CrTi2V2O8 (Pc)
functional: Meep, on r2SCAN+U with the gap of HSE06
WGP ER (λ = 193 nm): 42.0 dB
TM transmittance of the wire-grid polarizer at 193 nm: 29 %

LaPd3O4 (Pm-3n)
functional: Meep, on r2SCAN
WGP ER (λ = 193 nm): 26.7 dB
TM transmittance of the wire-grid polarizer at 193 nm: 28 %

Mg3GeSe4 (P4/nmm)
functional: Meep, on r2SCAN+rVV10 with the gap of HSE06
WGP ER (λ = 193 nm): 27.0 dB
TM transmittance of the wire-grid polarizer at 193 nm: 29 %

InN (F-43m)
functional: Meep, on r2SCAN
WGP ER (λ = 193 nm): 34.1 dB
TM transmittance of the wire-grid polarizer at 193 nm: 28 %

InSb3O6 (P2_1)
functional: Meep, on r2SCAN+rVV10 with the gap of HSE06
WGP ER (λ = 193 nm): 41.1 dB
TM transmittance of the wire-grid polarizer at 193 nm: 29 %

SrGeN2 (P2_1/c), gap: HSE06, wavelength: 193, period: 100, width: 30, height: 150
functional: an index that was given by hand
remark: with an index that was given by hand
WGP ER (λ = 193 nm): 59.5 dB
TM transmittance of the wire-grid polarizer at 193 nm: 28 %
refractive index n of the film at 193 nm: 2.21
k (film, λ = 193 nm): 1.18

LiY6Al3S14 (P3)
functional: Meep, on r2SCAN with the gap of HSE06
WGP ER (λ = 193 nm): 31.7 dB
TM transmittance of the wire-grid polarizer at 193 nm: 25 %

SrTa2N4 (P21), gap: G0W0, wavelength: 193, period: 100, width: 30, height: 150
functional: Meep, on r2SCAN with the gap of G0W0 from r2SCAN
WGP ER (λ = 193 nm): 48.3 dB
TM transmittance of the wire-grid polarizer at 193 nm: 27 %